First-principles data

r2SCAN gives Ba11O23W4 (space group P1, #1) a mean Bader atomic volume of barium of 24.2 Å³, a mean Bader atomic volume of tungsten of 9.0 Å³ and a mean Bader atomic volume of oxygen of 15.2 Å³.

r2SCAN+rVV10 gives C15H17IO3 (space group P-1, #2) a mean Bader atomic volume of carbon of 9.4 Å³, a mean Bader atomic volume of hydrogen of 6.4 Å³, a mean Bader atomic volume of oxygen of 16.6 Å³ and a mean Bader atomic volume of iodine of 32.9 Å³.

r2SCAN gives Al3BN4 (space group Cm, #8) a mean Bader atomic volume of aluminum of 3.6 Å³, a mean Bader atomic volume of boron of 2.3 Å³ and a mean Bader atomic volume of nitrogen of 15.3 Å³.

r2SCAN gives CGaSm3 (space group Pm-3m, #221) a mean Bader atomic volume of samarium of 21.5 Å³, a mean Bader atomic volume of gallium of 41.7 Å³ and a mean Bader atomic volume of carbon of 17.4 Å³.

r2SCAN predicts that CuAu4Ge (space group C2/m) has a mean Bader atomic volume of copper of 12.2 Å³, a mean Bader atomic volume of gold of 19.5 Å³ and a mean Bader atomic volume of germanium of 14.8 Å³.

r2SCAN+U predicts that BaHo2NiO5 (space group Immm, #71) has a mean Bader atomic volume of barium of 22.8 Å³, a mean Bader atomic volume of holmium of 12.9 Å³, a mean Bader atomic volume of nickel of 8.4 Å³ and a mean Bader atomic volume of oxygen of 12.9 Å³.

r2SCAN gives Ac2FeN3 (space group Immm, #71) a mean Bader atomic volume of iron of 12.1 Å³, a mean Bader atomic volume of actinium of 21.8 Å³ and a mean Bader atomic volume of nitrogen of 14.3 Å³.

r2SCAN+rVV10 predicts that AlI4 (space group P-1, #2) has a mean Bader atomic volume of aluminum of 7.0 Å³ and a mean Bader atomic volume of iodine of 51.4 Å³.